Calculated properties

Sc2Se in P-3m1, trigonal / r2SCAN meta-GGA / free-carrier plasma energy without interband screening: 1.65 eV / lowest plasmon energy: 16.23 eV / percentage of solar radiation absorbed by an opaque slab: 56 % / visible light transmittance of a 10 nm film: 39 % / hyperbolic window width: 0.00 eV / mean interband ε″ (800–2500 nm): 23
Al2La4Zn in R-3m, rhombohedral / r2SCAN meta-GGA / free-carrier plasma energy without interband screening: 2.56 eV / smallest eigenvalue of the unscreened plasma frequency tensor: 2.49 eV / lowest plasmon energy: 11.59 eV / negative of the ratio of the real to the imaginary part of the permittivity at 633 nm: 0.15 / percentage of solar radiation absorbed by an opaque slab: 40 % / visible light transmittance of a 10 nm film: 24 %
Ca3Pd2Ga9 in Immm / r2SCAN meta-GGA / free-carrier plasma energy without interband screening: 3.87 eV / smallest eigenvalue of the unscreened plasma frequency tensor: 3.54 eV / lowest plasmon energy: 13.87 eV / negative of the ratio of the real to the imaginary part of the permittivity at 633 nm: 0.21 / percentage of solar radiation absorbed by an opaque slab: 40 % / visible light transmittance of a 10 nm film: 18 %
CaZn2AlSi in I-4m2 / r2SCAN meta-GGA / free-carrier plasma energy without interband screening: 5.08 eV / smallest eigenvalue of the unscreened plasma frequency tensor: 1.88 eV / lowest plasmon energy: 13.97 eV / percentage of solar radiation absorbed by an opaque slab: 42 % / visible light transmittance of a 10 nm film: 14 % / hyperbolic window width: 0.54 eV